crystal & space group & system & theory & remark & result \\
\hline
Si & Fd-3m & intrinsic stacking fault on (111), under 2% compressive biaxial strain in the plane, repeated every 44 Å & HSE06 on r2SCAN geometries & not checked against measurements; a shift away from the gap comes only from the repetition & theoretical decrease in band gap 0.022 eV; ΔE$_{VBM}$ (E$_{VBM}$ minus that of the perfect crystal) 0.067 eV; ΔE$_c$ relative to the perfect crystal (positive = higher in energy) 0.046 eV \\
ZnTe (zinc telluride) & F$\bar{4}$3m, No. 216 & (110) APB, 31 Å between successive planar defects, 2% biaxial in-plane compression, following lateral sliding out of the ideal configuration & HSE06 on r2SCAN geometries & not checked against measurements & theoretical decrease in band gap 1.128 eV; ΔE$_{VBM}$ (E$_{VBM}$ minus that of the perfect crystal) 0.410 eV; ΔE$_c$ relative to the perfect crystal (positive = higher in energy) -0.718 eV; theoretical reference band gap, defect-free bulk 2.254 eV \\